Computed values

crystal & case & method & remark & result \\
\hline
2H-WS2 (P63/mmc) with 6.25% of the S atoms replaced by I (2.3×10²¹ cm⁻³) & layered bulk, neutral dopants in a periodic supercell, undoped r2SCAN+rVV10 lattice parameters, without SOC & LAK on r2SCAN+rVV10 geometries & not checked against measurements & impurity scattering potential for electrons (rms matrix element times cell volume) at q = 1.14 Å⁻¹ and 0.01 eV from the conduction band edge 50 eV Å³ \\
Tl-doped GaAs (F-43m, 6.9×10²⁰ cm⁻³, 3.12% of Ga sites substituted) & periodically repeated neutral dopants, lattice constants fixed at the undoped r2SCAN values, no SOC & TASK on r2SCAN geometries & not checked against measurements & impurity scattering potential for electrons (rms matrix element times cell volume) at q = 0.96 Å⁻¹ and 0.42 eV from the conduction band edge 16 eV Å³ \\